## a shorted capacitor of polar (Pca21) Hf0.5Zr0.5O2 (001) between Mo(110) electrodes, 8 cation planes thick, ordered alloy, bcc Mo strained to fit the film, abrupt single-domain model, polarization counted from cubic fluorite, with 1/2 O removed and 1/2 N added for each outermost cation at its top interface
TASK on r2SCAN+rVV10 geometries results
remark: not checked against measurements; such voltages were far off in lab checks, mostly with the wrong sign
internal bias voltage at zero displacement field (top minus bottom electron barrier height): -0.11 V

## shorted parallel-plate capacitor made of (0001)-oriented WZ Al₀.₆₇Sc₀.₃₃N and (111)-oriented, titanium-terminated TiN electrodes, 8 cation planes thick, ordered alloy with zigzag chains of the rarer cation, rock-salt TiN strained to fit the film, abrupt single-domain model, with 2/3 N added for each outermost cation at its top interface
RPBE on r2SCAN+rVV10 geometries results
remark: not checked against measurements; the electrode is strained by up to 5.6%; an electrode reconstructed; such voltages were far off in lab checks, mostly with the wrong sign
internal bias voltage at zero displacement field (top minus bottom electron barrier height): 0.60 V

## ferroelectric Pca2_1 Hf₀.₅Zr₀.₅O₂(111) film sandwiched between Ru(0001) electrodes under short-circuit conditions, 6 cation planes thick, ordered alloy, hcp Ru strained to fit the film, abrupt single-domain model, polarization counted from cubic fluorite, with 1/4 O removed for each outermost cation at its top interface
r2SCAN+rVV10 results
remark: not checked against measurements; such voltages were far off in lab checks, mostly with the wrong sign
internal bias voltage at zero displacement field (top minus bottom electron barrier height): -0.14 V

## a shorted capacitor of wurtzite Al0.67Sc0.33N (0001) on Pt(111) and under Ti-ended TiN(111), 8 cation planes thick, ordered alloy with zigzag chains of the rarer cation, fcc Pt and rock-salt TiN strained to fit the film, abrupt single-domain model
LDA on r2SCAN+rVV10 geometries results
remark: not checked against measurements; the top electrode is strained by up to 5.6%; such voltages were far off in lab checks, mostly with the wrong sign
internal bias voltage at zero displacement field (top minus bottom electron barrier height): -0.73 V

## wurtzite Al₀.₆₇Sc₀.₃₃N(0001) film sandwiched between two Al(111) electrodes under short-circuit boundary conditions, 8 cation planes thick, ordered alloy with zigzag chains of the rarer cation, fcc Al strained to fit the film, abrupt single-domain model, with 1/3 F added for each outermost cation at its top interface
LDA on r2SCAN+rVV10 geometries results
remark: not checked against measurements; an electrode reconstructed; such voltages were far off in lab checks, mostly with the wrong sign
internal bias voltage at zero displacement field (top minus bottom electron barrier height): 0.27 V

## shorted capacitor of wurtzite Al0.67Sc0.33N (0001) on Ti-ended TiN(111) and under Al(111), 8 cation planes thick, ordered alloy with zigzag chains of the rarer cation, rock-salt TiN and fcc Al strained to fit the film, abrupt single-domain model
RPBE on r2SCAN+rVV10 geometries results
remark: not checked against measurements; the bottom electrode is strained by up to 5.6%; an electrode reconstructed; such voltages were far off in lab checks, mostly with the wrong sign
internal bias voltage at zero displacement field (top minus bottom electron barrier height): -0.10 V

## ferroelectric Pca2_1 Hf₀.₅Zr₀.₅O₂(001) film sandwiched between W(110) electrodes under short-circuit conditions, 8 cation planes thick, ordered alloy, bcc W strained to fit the film, abrupt single-domain model, polarization counted from cubic fluorite, with Al in place of all the outermost cations and 1/2 O removed for each outermost cation at its top interface
PBEsol on r2SCAN+rVV10 geometries results
remark: not checked against measurements; such voltages were far off in lab checks, mostly with the wrong sign
internal bias voltage at zero displacement field (top minus bottom electron barrier height): 0.16 V

## shorted capacitor of polar (Pca21) Hf0.5Zr0.5O2 (001) on W(110) and under Mo(110), 8 cation planes thick, ordered alloy, bcc W and bcc Mo strained to fit the film, abrupt single-domain model, polarization counted from cubic fluorite
TASK on r2SCAN+rVV10 geometries results
remark: not checked against measurements; sensitive to the k-mesh; such voltages were far off in lab checks, mostly with the wrong sign
internal bias voltage at zero displacement field (top minus bottom electron barrier height): -0.18 V

## a shorted capacitor of tetragonal (P4mm) PbTiO3 (001) between Rh-ended RhAl(001) electrodes, 16 cation planes thick, ending in TiO2 below and PbO above, CsCl-type RhAl strained to fit the film, abrupt single-domain model
LDA on r2SCAN+rVV10 geometries results
remark: not checked against measurements; the electrode is strained by up to 7.8%; carriers spilled into the film in r2SCAN+rVV10, so barriers and fields reflect a pinned band edge, not the interface; such voltages were far off in lab checks, mostly with the wrong sign
internal bias voltage at zero displacement field (top minus bottom electron barrier height): 0.44 V

## a shorted capacitor of polar (Pca21) Hf0.5Zr0.5O2 (001) between Ti-ended TiN(111) electrodes, 8 cation planes thick, ordered alloy, rock-salt TiN strained to fit the film, abrupt single-domain model, polarization counted from cubic fluorite, with 1/6 O removed for each outermost cation at its top interface
LDA on r2SCAN+rVV10 geometries results
remark: not checked against measurements; a band edge is near the Fermi level in r2SCAN+rVV10, so carriers may spill into the film; such voltages were far off in lab checks, mostly with the wrong sign
internal bias voltage at zero displacement field (top minus bottom electron barrier height): -0.10 V

## wurtzite Al₀.₆₇Sc₀.₃₃N(0001) film sandwiched between two Pt(111) electrodes under short-circuit boundary conditions, 8 cation planes thick, ordered alloy with zigzag chains of the rarer cation, fcc Pt strained to fit the film, single domain, with 1 N added for each outermost cation at its top interface
r2SCAN+rVV10 results
remark: not checked against measurements; an interface reacted; such voltages were far off in lab checks, mostly with the wrong sign
internal bias voltage at zero displacement field (top minus bottom electron barrier height): 0.06 V

## a shorted capacitor of tetragonal (P4mm) PbTiO3 (001) between Pt(001) electrodes, 17 cation planes thick, ending in TiO2, fcc Pt strained to fit the film, abrupt single-domain model, with Sn in place of all the outermost cations at its top interface
RPBE on r2SCAN+rVV10 geometries results
remark: not checked against measurements; carriers spilled into the film in r2SCAN+rVV10, so barriers and fields reflect a pinned band edge, not the interface; such voltages were far off in lab checks, mostly with the wrong sign
internal bias voltage at zero displacement field (top minus bottom electron barrier height): 0.67 V

## a shorted capacitor of tetragonal (P4mm) BaTiO3 (001) between RuO2-ended SrRuO3(001) electrodes, 17 cation planes thick, ending in BaO, cubic perovskite SrRuO3 strained to fit the film, abrupt single-domain model, with Pb in place of all the outermost cations at its top interface
TASK on r2SCAN+rVV10 geometries results
remark: not checked against measurements; sensitive to spin; a band edge is near the Fermi level in r2SCAN+rVV10, so carriers may spill into the film; such voltages were far off in lab checks, mostly with the wrong sign
internal bias voltage at zero displacement field (top minus bottom electron barrier height): -0.06 V

## shorted capacitor of polar (Pca21) Hf0.5Zr0.5O2 (001) on Ti-ended TiN(111) and under W(110), 8 cation planes thick, ordered alloy, rock-salt TiN and bcc W strained to fit the film, abrupt single-domain model, polarization counted from cubic fluorite
LDA on r2SCAN+rVV10 geometries results
remark: not checked against measurements; such voltages were far off in lab checks, mostly with the wrong sign
internal bias voltage at zero displacement field (top minus bottom electron barrier height): 0.67 V

## MFM capacitor of tetragonal (P4mm) BaTiO₃ (001) with its Ru-terminated RuAl(001) top and bottom electrodes shorted, 16 cation planes thick, ending in TiO2 below and BaO above, CsCl-type RuAl strained to fit the film, abrupt single-domain model
LDA on r2SCAN+rVV10 geometries results
remark: not checked against measurements; the electrode is strained by up to 5.9%; carriers spilled into the film in r2SCAN+rVV10, so barriers and fields reflect a pinned band edge, not the interface; such voltages were far off in lab checks, mostly with the wrong sign
internal bias voltage at zero displacement field (top minus bottom electron barrier height): -0.39 V